{"compound": "FeGaO3", "space_group": "Pna21", "method": "r2SCAN+U", "density [g/cm³]": 5.99, "measured": "FeGaO3 (orthorhombic, Pna21): density 5.53 g/cm³ (single crystal, X-ray density, Ga(2-x)Fe(x)O3 with x near 1, X-ray diffraction)"}